Simulation summary

formula  case  method  remark  Co-I distance at the transition state (a bond that the reaction forms) [Å]  Co-I distance at the transition state (a bond that the reaction breaks, shorter of two) [Å]  Co-I distance at the transition state (a bond that the reaction breaks, longer of two) [Å]  lower bound on the transition state's imaginary frequency [cm-1]
Co(0001) bearing 4.8 terrace I per nm²  etch step *CoI + *I → CoI2(g) (the Co is an adatom, and takes I from the terrace), surface unit cell of 0.84 nm²  r²SCAN+rVV10  other bonds change too  3.25  2.69  3.59  65